{"compound": "Ge8SnSi", "space_group": "Cm", "method": "GFN1-xTB (tight binding)", "K0 [GPa]": 70}
{"compound": "monoclinic Ba2Ti3Se8", "space_group": "C2/m", "method": "MACE-MPA-0 (machine-learned potential)", "K0 [GPa]": 35}